DFT results

formula & space group & theory & result \\
\hline
hexagonal LiAtO3 & P63 & r²SCAN & me* (∥ ab) 0.58 m₀; c-axis electron effective mass 0.66 m₀ \\
orthorhombic NaMnVO4 & Cmcm & r2SCAN+U & me* along b 7.3 m₀; electron mass parallel to the a-axis 8.9 m₀; c-axis electron effective mass 10 m₀ \\
monoclinic K2CoP4O12 & Cc & r2SCAN+U & c-axis electron effective mass 31 m₀ \\
rhombohedral TlHoSe2 & R-3m & r2SCAN+rVV10 & me* (∥ ab) 0.63 m₀; c-axis electron effective mass 1.1 m₀ \\
trigonal PbGd2Br2 & P-3m1 & r2SCAN+rVV10 & me* (∥ ab) 0.27 m₀; c-axis electron effective mass 0.96 m₀ \\
monoclinic potassium tetrafluoroargentate(II) & - & r²SCAN & effective electron mass m*e (⊥ to that direction) 12 m₀ \\
orthorhombic Fr(NH3)2NH2 & C2221 & r2SCAN+rVV10 & me* along b 0.38 m₀; electron mass parallel to the a-axis 0.39 m₀; c-axis electron effective mass 0.47 m₀ \\
trigonal KNaWCl6 & P-31c & r2SCAN+U+rVV10 & me* (∥ ab) 3.1 m₀; c-axis electron effective mass 3.0 m₀ \\
orthorhombic SrSmCuSe2S & Cmcm & r²SCAN & electron mass parallel to the a-axis 0.35 m₀; me* along b 0.78 m₀; c-axis electron effective mass 0.93 m₀ \\
tetragonal Ca3Fe2O5Cl2 & I4/mmm & r2SCAN+U+rVV10 & me* (∥ ab) 18 m₀ \\
tetragonal Nb2Rh2GaSb & I-42d & r²SCAN & me* (∥ ab) 0.24 m₀; c-axis electron effective mass 0.59 m₀ \\
rhombohedral Pa2O4Se & R-3m & r²SCAN & me* (∥ ab) 9.0 m₀; c-axis electron effective mass 2.7 m₀ \\
Li2CdO2 & P-3m1 & r²SCAN & me* (∥ ab) 0.43 m₀; c-axis electron effective mass 0.42 m₀ \\
monoclinic molybdenum pentafluoride (MoF5) & C2/c & r2SCAN+U+rVV10 & c-axis electron effective mass 2.3 m₀ \\
tetragonal Ba2SnVO6 & I4/mmm & r2SCAN+U & me* (∥ ab) 4.8 m₀; c-axis electron effective mass 3.1 m₀ \\
CsNaLaCl5 & C2/c & r2SCAN+rVV10 & c-axis electron effective mass 26 m₀ \\
trigonal SrV2F6 & P-31m & r2SCAN+U & me* (∥ ab) 0.56 m₀; c-axis electron effective mass 0.57 m₀ \\
orthorhombic C2H2K2N8O5 & Pnna & r2SCAN+rVV10 & c-axis electron effective mass 2.2 m₀; me* along b 35 m₀ \\
trigonal BaRuTeO6 & P312 & r²SCAN & me* (∥ ab) 49 m₀ \\
triclinic vanadium oxydifluoride (VOF2) & P1 & r2SCAN+U & electron effective mass at 8° from the a axis 7.3 m₀; effective mass of electrons at an angle of 17° to [1−11] 23 m₀ \\
monoclinic K3BiCd2O6 & C2/m & r²SCAN & electron effective mass at 4° from the a axis 0.38 m₀; me* along b 0.40 m₀; electron mass 4° off the ab-plane normal 0.50 m₀ \\
InGaMoO6 & P42nm & r²SCAN & me* (∥ ab) 1.3 m₀; c-axis electron effective mass 0.53 m₀ \\
monoclinic CaGa6Se10 & C2 & r2SCAN+rVV10 & electron mass 24° off the ab-plane normal 0.21 m₀; me* along b 0.22 m₀; effective mass of electrons at an angle of 11° to [101] 0.23 m₀ \\
triclinic Ac2CrTeO8 & P-1 & r²SCAN & electron mass 16° off the ab-plane normal 8.2 m₀; electron effective mass at 14° from the a axis 30 m₀ \\
rhombohedral CsTlAg2Br6 & R3 & r2SCAN+rVV10 & me* (∥ ab) 0.37 m₀; c-axis electron effective mass 0.96 m₀ \\
triclinic ZnMnP2O7 & P-1 & r2SCAN+U & effective mass of electrons at an angle of 12° to [01−1] 0.45 m₀; electron effective mass at 24° from the a axis 0.48 m₀; effective mass of electrons at an angle of 9° to [1−1−1] 0.54 m₀ \\
tetragonal LiCoInF6 & P42nm & r2SCAN+U & me* (∥ ab) 0.61 m₀; c-axis electron effective mass 0.58 m₀ \\
C17H14O7 & P-1 & r2SCAN+rVV10 & electron effective mass at 19° from the a axis 4.6 m₀; effective mass of electrons at an angle of 6° to [101] 13 m₀ \\
monoclinic CdMn2I6 & C2/m & r2SCAN+U+rVV10 & electron mass 3° off the c-axis 1.2 m₀; me* along b 1.6 m₀; CB effective mass me* at 3° from the a* direction 6.3 m₀ \\
C11H13CrNO5S & P-1 & r2SCAN+rVV10 & effective mass of electrons at an angle of 8° to [1−10] 3.3 m₀; effective mass of electrons at an angle of 8° to [101] 29 m₀; effective mass of electrons at an angle of 26° to [11−1] 41 m₀ \\
tetragonal Ba4P2O & I4/mmm & r2SCAN+rVV10 & me* (∥ ab) 0.24 m₀; c-axis electron effective mass 0.83 m₀ \\
orthorhombic Sr2PbSe3 & Immm & r2SCAN+rVV10 & me* along b 0.081 m₀; electron mass parallel to the a-axis 1.6 m₀; c-axis electron effective mass 3.7 m₀ \\